Calculated properties

With r²SCAN+rVV10, we obtain for Ge2BiInTe5 [R3m] a density of states within about 0.2 eV of the Fermi energy of 0.229 states/eV per atom. With DFT (PBEsol), we obtain for Sc6CoTe2 [No. 189] (-0.5% axial strain in the [0001] direction) a density of states within about 0.2 eV of the Fermi energy of 1.239 states/eV per atom, a ΔE vs. the undeformed cell of 0.176 meV atom⁻¹ and a stress along the uniaxial loading direction (positive for tension) of -0.497 GPa. Calculations on V4N [No. 221] with DFT (PBEsol) yield a density of states within about 0.2 eV of the Fermi energy of 1.220 states/eV per atom. Calculations on NbNH [No. 31] (cell parameters taken from NbNF) with TPSS yield a density of states within about 0.2 eV of the Fermi energy of 0.267 states/eV per atom. Calculations on Ba3Mg2Bi3 [P-4m2] (at 4.5 GPa) with PBE+D3 (remark: doubtful: the average over energy may be far from the value at the Fermi level itself, and can even change the other way) yield a density of states within about 0.2 eV of the Fermi energy of 0.347 states/eV per atom. Calculations on HfAlC2 [No. 166] with DFT (PBE) yield a density of states within about 0.2 eV of the Fermi energy of 0.535 states/eV per atom and an average band velocity magnitude at E_F of 4.535 10⁵ m/s. Calculations on InGaAsSb [No. 160] (biaxial ε_∥ = +2%, (0001) plane) with DFT-LDA yield a density of states within about 0.2 eV of the Fermi energy of 0.103 states/eV per atom, a ΔE vs. the undeformed cell of 6.588 meV atom⁻¹ and an avg. in-plane stress (+ = tension) of 1.915 GPa. With DFT-LDA, we obtain for InB3N2As2 [P3m1] a density of states within about 0.2 eV of the Fermi energy of 0.136 states/eV per atom. With DFT (PBEsol), we obtain for FeB-type TiSi [No. 62] (biaxial ε_∥ = +1.6%, (010) plane) a density of states within about 0.2 eV of the Fermi energy of 0.340 states/eV per atom, a ΔE vs. the undeformed cell of 6.375 meV atom⁻¹ and an avg. in-plane stress (+ = tension) of 4.332 GPa. With DFT (PBEsol), we obtain for Ru2CoNi [No. 47] a density of states within about 0.2 eV of the Fermi energy of 1.307 states/eV per atom, an average band velocity magnitude at E_F of 3.362 10⁵ m/s, a spin polarisation near the Fermi level of -5.19 % and a highest spin magnetic moment among all atomic sites of 1.039 Bohr magnetons. With DFT (r2SCAN), we obtain for In4P3As [No. 166] (biaxial ε_∥ = -0.8%, (10-10) plane) a density of states within about 0.2 eV of the Fermi energy of 0.455 states/eV per atom. Calculations on ZrMoSi [No. 189] (at a pressure of 3 GPa) with DFT (PBEsol) yield a density of states within about 0.2 eV of the Fermi energy of 1.042 states/eV per atom. With DFT (r2SCAN), we obtain for TaZr2N3 [No. 139] (+1.5% axial strain in the [100] direction) a density of states within about 0.2 eV of the Fermi energy of 0.355 states/eV per atom and a stress along the uniaxial loading direction (positive for tension) of 4.077 GPa. With DFT (PBEsol), we obtain for TiW4 [No. 69] (biaxial ε_∥ = -1.6%, (001) plane) a density of states within about 0.2 eV of the Fermi energy of 0.676 states/eV per atom, a ΔE vs. the undeformed cell of 13.48 meV atom⁻¹ and an avg. in-plane stress (+ = tension) of -8.619 GPa. Calculations on PbSrRu2O6 [No. 99] (cell parameters taken from PbSrSn2O6) with DFT (r2SCAN) yield a density of states within about 0.2 eV of the Fermi energy of 0.341 states/eV per atom, a spin polarisation near the Fermi level of -67.62 % and a highest spin magnetic moment among all atomic sites of 1.210 Bohr magnetons. Calculations on Hg2STe [R-3m] (at 3 GPa) with AM05 yield a density of states within about 0.2 eV of the Fermi energy of 0.431 states/eV per atom, an average band velocity magnitude at E_F of 6.152 10⁵ m/s and an enthalpy with the P4/nmm phase taken as zero of -16.71 meV atom⁻¹. With DFT (PBE), we obtain for SrCaPd4As4 [No. 12] a density of states within about 0.2 eV of the Fermi energy of 0.413 states/eV per atom. With DFT-LDA, we obtain for Hf2GaAl [No. 65] (biaxial ε_∥ = -1%, (010) plane) a density of states within about 0.2 eV of the Fermi energy of 0.688 states/eV per atom, a ΔE vs. the undeformed cell of 2.024 meV atom⁻¹ and an avg. in-plane stress (+ = tension) of -1.954 GPa. Calculations on FeNiB2 [No. 31] (+1.5% axial strain in the [100] direction) with WC (remark: doubtful) yield a density of states within about 0.2 eV of the Fermi energy of 0.277 states/eV per atom. Calculations on FeMnCuNi [No. 47] with PW91 (remark: not the ground state) yield a density of states within about 0.2 eV of the Fermi energy of 0.948 states/eV per atom, an average band velocity magnitude at E_F of 3.114 10⁵ m/s, a spin polarisation near the Fermi level of -11.87 % and a highest spin magnetic moment among all atomic sites of 2.955 Bohr magnetons. With LDA+U, we obtain for NiIn2SnO6 [No. 187] (biaxial ε_∥ = +1.2%, (0001) plane) (remark: doubtful: the k-mesh, or the interpolation on it, may be too coarse) a density of states within about 0.2 eV of the Fermi energy of 0.117 states/eV per atom. With DFT (r2SCAN), we obtain for Pd2InBi [No. 31] a density of states within about 0.2 eV of the Fermi energy of 0.412 states/eV per atom. Calculations on HgZnGaBi2 [No. 10] with DFT (PBE) yield a density of states within about 0.2 eV of the Fermi energy of 0.440 states/eV per atom. Calculations on NbWMoS6 [No. 8] (biaxial ε_∥ = -3%, (010) plane) with DFT-LDA yield a density of states within about 0.2 eV of the Fermi energy of 0.327 states/eV per atom.